Computed values

[transition-state theory on r²SCAN+rVV10] isolated Rh adatom on Au(111) at an A step (square microfacet) (remark: this method missed its lab check on barriers; the adatom is metastable, as it's lower once it enters or rearranges the surface; the prefactor is assumed, and may be tenfold off; only a scale, as the barrier is under 3 kT): frequency per pathway of exchange descent at the step edge at 25 °C = 7.7e+11 s⁻¹, frequency per pathway of exchange descent at the step edge at 100 °C = 9.3e+11 s⁻¹, frequency per pathway of exchange descent at the step edge at 250 °C = 1.1e+12 s⁻¹, frequency per pathway of exchange descent at the step edge at 400 °C = 1.3e+12 s⁻¹